Calculated properties

HF on Al/Ru-terminated RuAl(110) by rev-vdW-DF2 => F-H bond length within the adsorbate 0.96 Å